CuGaO$_2$ in P4mm | vdW-DF-C09 | density of states within about 0.2 eV of the Fermi level: 0.381 states/eV per atom
Li$_2$RhGa in F$\bar{4}$3m | DFT-LDA | density of states within about 0.2 eV of the Fermi level: 0.317 states/eV per atom | mean Fermi velocity: 7.976 10⁵ m/s
In$_3$Sn$_2$ in Fmmm, +2.4% biaxial strain in the (001) plane, other dimensions held | DFT-LDA | density of states within about 0.2 eV of the Fermi level: 0.515 states/eV per atom | mean in-plane stress, positive in tension: 2.227 GPa
Sr$_2$ZrRuO$_6$ in I4/m, at 4.5 GPa | DFT-LDA | density of states within about 0.2 eV of the Fermi level: 0.312 states/eV per atom | spin polarisation near the Fermi level: -61.94 % | largest spin moment on one atom: 1.011 μB
TiTa in Cmmm | DFT (PBE) | density of states within about 0.2 eV of the Fermi level: 1.804 states/eV per atom | mean Fermi velocity: 3.487 10⁵ m/s
MoGeSi in I4mm | DFT-LDA | density of states within about 0.2 eV of the Fermi level: 0.153 states/eV per atom | mean Fermi velocity: 4.197 10⁵ m/s
PtSi in Pnma, at 12 GPa | DFT (PBEsol) | density of states within about 0.2 eV of the Fermi level: 0.222 states/eV per atom
AgCrSeTe in R3m, -1.5% biaxial strain in the (0001) plane | DFT (r2SCAN) | density of states within about 0.2 eV of the Fermi level: 0.430 states/eV per atom | mean Fermi velocity: 4.141 10⁵ m/s | spin polarisation near the Fermi level: 87.92 % | largest spin moment on one atom: 3.429 μB
MgY$_2$Ge$_2$ in P4/mbm, +3% biaxial strain in the (100) plane, other dimensions held | DFT (PBEsol) | density of states within about 0.2 eV of the Fermi level: 0.315 states/eV per atom | energy relative to the unstrained cell: 21.07 meV/atom | mean in-plane stress, positive in tension: 4.918 GPa
Ti6BSi2 in P-62m, +3% biaxial strain in the (0001) plane | DFT (PBEsol) | density of states within about 0.2 eV of the Fermi level: 0.634 states/eV per atom
TaTi3Si4 in Pmmm | DFT (PBE) | density of states within about 0.2 eV of the Fermi level: 0.598 states/eV per atom
Ni2In-type FeNiGe, +2.4% biaxial strain in the (11-20) plane, other dimensions held | DFT (PBE) | density of states within about 0.2 eV of the Fermi level: 0.849 states/eV per atom | spin polarisation near the Fermi level: -52.24 % | largest spin moment on one atom: 2.459 μB | energy relative to the unstrained cell: 9.228 meV/atom | mean in-plane stress, positive in tension: 6.008 GPa
CuAl3 in P4/mmm | DFT (PBEsol) | density of states within about 0.2 eV of the Fermi level: 0.300 states/eV per atom | shear modulus (Hill average): 56.69 GPa | Young's modulus (Hill average): 144.3 GPa | Poisson's ratio (Hill average): 0.273 | longitudinal speed of sound in a polycrystal: 6.640 km/s | transverse speed of sound in a polycrystal: 3.712 km/s
NiTeSe in P3m1, +2% uniaxial strain along [0001], other dimensions held | DFT (PBE) | density of states within about 0.2 eV of the Fermi level: 0.521 states/eV per atom | mean Fermi velocity: 4.920 10⁵ m/s | energy relative to the unstrained cell: 1.678 meV/atom | uniaxial stress, positive in tension: 1.090 GPa
Na$_2$MnCoAs$_2$ in P$\bar{4}$m2, +1.6% biaxial strain in the (110) plane | DFT (PBE) (remark: doubtful) | density of states within about 0.2 eV of the Fermi level: 0.629 states/eV per atom | spin polarisation near the Fermi level: 5.97 % | largest spin moment on one atom: 2.428 μB
Pt$_2$Si$_3$C$_3$Sn$_2$ in P3m1, -2.4% biaxial strain in the (11-20) plane | optB88-vdW | density of states within about 0.2 eV of the Fermi level: 0.231 states/eV per atom